DFT results

[PBEsol] monoclinic WO3 (space group P21/c), In substituting for W (site 2 of 2), 1 in 8: maximum site-projected spin moment = 0.502 μB